Within DFT-HSE06, monoclinic Cu2MgS3SeSi (space group Cm, no. 8) is found to have a formation energy of -0.81 eV/atom.
triclinic Ba2Nb10O30Sr3 (space group P1, no. 1) was studied in DFT-r2SCAN, where its formation energy equals -3.10 eV/atom.
monoclinic NNi2Pr6 (space group P21/c, no. 14) was studied in DFT-r2SCAN, where its formation energy equals -0.44 eV/atom.
hexagonal InO3Y (space group P63cm, no. 185) was studied in r²SCAN+rVV10, where its formation energy equals -2.91 eV/atom.
Within DFT-r2SCAN, tetragonal OSZn2 (space group I-42d, no. 122) is found to have a formation energy of -1.24 eV/atom.
double perovskite Cl6Cs2NaSc (space group Fm-3m, no. 225) was studied in r²SCAN+rVV10, where its formation energy equals -2.48 eV/atom.
Within DFT-HSE06, monoclinic BiLuO6Sr2 (space group P21/c, no. 14) is found to have a formation energy of -2.46 eV/atom.
triplite FMn2O4P was studied in r²SCAN+U, where its formation energy equals -2.57 eV/atom.